Sodium at the titanium position in rhombohedral barium titanium oxide was studied in DFT (r2SCAN), where its Bader charge of the Na atom (defect charge 0) equals 0.85 e, its Bader charge of the Na atom (defect charge -1) equals 0.86 e and its Bader charge of the Na atom (defect charge -3) equals 0.85 e.
Within r²SCAN+rVV10, Na on Pb's site in galena (PbS) (Fm-3m) is found to have a Bader charge of the Na atom (defect charge -1) of 0.86 e.